Calculated properties

When LuTlSSe (R3m) is calculated with PW91, the mean electron effective mass is 0.94 electron masses.
We ran SCAN on orthorhombic K$_{2}$NaGaAs$_{2}$ (Ibam, orthorhombic) (-2% biaxial strain in the (001) plane) and found that its mean electron effective mass is 0.16 electron masses.
When orthorhombic ordered W$_{0.5}$Mo$_{0.5}$O$_{3}$ (Cmm2, orthorhombic) (+2% uniaxial strain along [100]) is calculated with GGA-PBE (remark: doubtful), the mean electron effective mass is 0.49 electron masses.
We ran GGA-PBE on hexagonal ScAl$_{2}$N$_{3}$ (P6$_{3}$mc, hexagonal) and found that its mean electron effective mass is 0.90 electron masses.
When Cu2HOI (Pnma) is calculated with PBE+D4, the mean electron effective mass is 0.23 electron masses.
We ran GGA-PBEsol on monoclinic MgCdZn$_{2}$O$_{4}$ (Pm, monoclinic) (+3% shear strain between [100] and [010]) and found that its mean electron effective mass is 0.16 electron masses.
When ZrS2 (Pca21) is calculated with r²SCAN (remark: doubtful: the k-points may have missed a band edge, or a crossing of bands), the mean electron effective mass is 1.03 electron masses.
When hexagonal ordered W$_{0.5}$Mo$_{0.5}$S$_{2}$ (P-6m2, hexagonal) is calculated with rev-vdW-DF2, the mean electron effective mass is 0.58 electron masses.
We ran mBJ on SnZrO3 (P4mm) and found that its mean electron effective mass is 0.37 electron masses.
We ran GGA-PBE on otavite (CdCO3) (R-3c) (-0.75% biaxial strain in the (10-10) plane) and found that its mean electron effective mass is 0.57 electron masses.
When Sr2HfTiO6 (Amm2) (+0.75% biaxial strain in the (001) plane) is calculated with LDA, the mean electron effective mass is 1.82 electron masses.
We ran GGA-PBEsol on SnWO5 (I4mm) (on the lattice of TiWO5) (remark: doubtful) and found that its mean electron effective mass is 1.11 electron masses.
We ran GGA-PBE on orthorhombic ordered Hf$_{0.5}$Ti$_{0.5}$O$_{2}$ (Pmn2$_{1}$, orthorhombic) and found that its mean electron effective mass is 1.09 electron masses.
We ran LDA on monoclinic ordered Mg$_{0.5}$Zn$_{0.5}$O (Cm, monoclinic) (+2% biaxial strain in the (010) plane, other dimensions held) and found that its mean electron effective mass is 0.24 electron masses.
When rhombohedral Sc$_{2}$GaAlO$_{6}$ (R3, rhombohedral) is calculated with GGA-PBEsol (remark: doubtful), the mean electron effective mass is 2.45 electron masses.
When rhombohedral MgCdSn$_{2}$O$_{6}$ (R3, rhombohedral) (at 4 GPa) is calculated with MS2, the mean electron effective mass is 0.23 electron masses.